First-principles data

formula & symmetry & system & functional & remark & ¹⁰¹Ru Fermi-contact hyperfine parameter [MHz] & dipolar hyperfine coupling T of ruthenium-101 (A∥ = a$_{iso}$ + 2T) [MHz] \\
\hline
monoclinic ZrO$_{2}$ & #14 & ruthenium substituting for zirconium, charge -1, spin 1/2, about C1 symmetry, nucleus: Ru with 6 O at 1.99 to 2.23 Å, part of the defect and with the most spin & PBEsol on HSE06 geometries & transition-metal guests' couplings missed their lab check; the orbital term is left out, and may be large & 43.6 & 30.4 \\
diamond (C) & - & ruthenium substitutional, charge -1, spin 1/2, about C3v symmetry, nucleus: Ru with 12 C at 1.81 to 2.58 Å, part of the defect and with the most spin & HSE06 & transition-metal guests' couplings missed their lab check; the orbital term is left out, and may be large & -9.24 & -50.9 \\